DFT results

formula & symmetry & system & method & remark & result & experiment \\
\hline
Ca4La3YIr4Zn4 & C2 & - & HSEsol+SOC & - & density of states within about 0.4 eV of the Fermi energy 0.529 states/eV per atom & - \\
MgZrRhAl & F-43m & Cd_Al, sublattice concentration 1/8 & MS1 & - & computed widest gap in the density of states around EF 0.534 eV; computed E_LUMO − E_HOMO 0.000 eV & - \\
La2ScAlO6 & R3 & neutral Al_La (site 2 of 2), supercell of 30 atoms & r2SCAN & - & computed widest gap in the density of states around EF 4.370 eV; computed E_LUMO − E_HOMO 4.370 eV & - \\
MgCd3S2Se2 & R3m & - & HSE06 & - & computed direct gap Eg,dir 1.824 eV & - \\
MoCoNi2Si5(010) surface & Imm2 & 5.7 Å thick layer & PBEsol & - & density of states within about 0.2 eV of the Fermi energy 0.471 states/eV per atom & - \\
1T-VS2 & - & - & r2SCAN+D3(BJ) & - & cell parameter a 3.247 Å; cell parameter along the c axis 5.701 Å & a = 3.22, c = 5.75 Å \\
VMoPd4 & P4/mmm & - & PBEsol & - & density of states within about 0.4 eV of the Fermi energy 0.874 states/eV per atom & - \\
Zr3C2 & Immm & - & LDA & - & density of states within about 0.4 eV of the Fermi energy 0.504 states/eV per atom & - \\
La2AsBi & R-3m & S_Bi, sublattice concentration 1/7 & PBEsol & doubtful: the average over energy may be far from the value at the Fermi level itself, and can even change the other way & density of states within about 0.4 eV of the Fermi energy 0.223 states/eV per atom & - \\
Ir2RhCo3(11-20) surface & P3m1 & 5.3 Å thick layer & HSE06 & - & density of states within about 0.2 eV of the Fermi energy 0.410 states/eV per atom; spin polarization P close to the Fermi level 6.12 %; largest on-site spin moment 2.219 μ_B & - \\
TaTi3Si2Ge2 & Pmm2 & neutral Ta_Ge (site 1 of 2), supercell of 32 atoms & HSE06 & - & density of states within about 0.4 eV of the Fermi energy 0.453 states/eV per atom & - \\
Pt5S4Se5Te & P3m1 & neutral V_Pt (site 4 of 5), 45-atom supercell, referenced to the pure elements & HSE06+D3(BJ) & doubtful: it includes the strain energy of another functional's geometry & E_form 4.58 eV & - \\